Q: What does HISS+SOC give for monoclinic SrCa$_{4}$CdSe$_{6}$ [C2/m, No. 12]?
A: The calculated lowest direct band-gap energy E$_{dir}$ is 3.245 eV.